[r2SCAN] calcium nickel palladium phosphide Ca2Ni3PdP4 in P-4m2: avg. Bader vol. (Ca) = 12.2 Å^3, avg. Bader vol. (Ni) = 12.5 Å^3, avg. Bader vol. (Pd) = 17.2 Å^3, avg. Bader vol. (P) = 17.7 Å^3
[r2SCAN] lanthanum rhodium gallium germanide La2Rh3GaGe4 in P-4m2: shortest Rh–Ge distance = 2.45 Å, shortest Ga–Ge distance = 2.59 Å, shortest La–Ge distance = 3.27 Å
[r2SCAN] chromium niobium sulfide CrNb3S6 in P6_322: resistivity × MFP, worst axis = 154 ×10⁻¹⁶ Ω m², current spin polarization = 51 %
[r2SCAN] MnPd4Al5 in P4/mmm: 3d-projected local density of states at the Fermi level per eV per manganese atom = 0.67, 4d-projected local density of states at the Fermi level per eV per palladium atom = 0.20, 3p-projected local density of states at the Fermi level per eV per aluminum atom = 0.28
[r2SCAN] AgAu3In intermetallic in P2_1/m: resistivity × MFP, worst axis = 15.6 ×10⁻¹⁶ Ω m²
[r2SCAN shifted to the HSE06 gap] Li4GeSe4 in Cmcm: refractive index along the a axis at 589 nm = 2.38, refractive index for 589 nm light polarised parallel to the b-axis = 2.34, refractive index n in the crystallographic c direction at λ = 589 nm = 2.36
[r2SCAN] V5Fe4Co intermetallic in P4/mmm: calculated band gap = 0.00 eV
[r2SCAN] magnesium iridium germanide MgIrGe2 in Cmcm: calculated E_g^SOC = 0.00 eV
[r2SCAN+rVV10 shifted to the HSE06 gap] yttrium uranium selenide YUSe4 in C2/m: calculated energy difference ΔE (absorption onset minus band gap) = 0.16 eV, optical absorption edge at 10 μm⁻¹ (direct transitions only) = 2.30 eV, absorption coefficient at 589 nm from direct transitions = 3.4 per μm, ideal solar cell efficiency for a 0.5 μm thick absorber with direct absorption only = 22.8 %
[HSE06] In2ZrF6 in P-3m1: calculated minimum vertical gap between the valence and conduction bands = 2.56 eV, calculated E_g^SOC = 1.46 eV
[r2SCAN+U+rVV10] sodium lithium manganese iodide Na3Li3MnI8 in R-3m: cell volume per atom = 30.9 Å3/atom
[r2SCAN + SOC] ordered In0.5Al0.5Cl3 in C2: spin-orbit-induced spin splitting in the valence band = 12 meV, linear-in-k valence-band spin-splitting parameter = 0.07 eV Å, energy separation of the spin-split conduction bands = 0.00 meV